{"formula": "Ni3YSi2", "sg": "P6/mmm", "xc": "LDA", "lowest zone-center optical phonon frequency (negative if imaginary) [cm^-1]": 37.51}
{"formula": "Pt3GdGe", "sg": "P4mm", "xc": "PET-OMat-S (machine-learned potential)", "lowest zone-center optical phonon frequency (negative if imaginary) [cm^-1]": 59.93}